IrRhPt$_{10}$ in I4/mmm, No. 139 / r²SCAN+D3(BJ)-ATM+SOC / ΔH$_{f}$ 0.0 eV/atom
MgLa$_{2}$Y in P4mm, No. 99 / DFT-PBEsol / elastic modulus C$_{13}$ 28.82 GPa / elastic modulus C$_{33}$ 41.81 GPa / elastic modulus C$_{44}$ 34.92 GPa / isotropic Poisson ratio (VRH) 0.237 / polycrystalline longitudinal elastic wave velocity v$_{l}$ 3.416 km/s / transverse sound velocity v$_{t}$ of the polycrystalline aggregate 2.006 km/s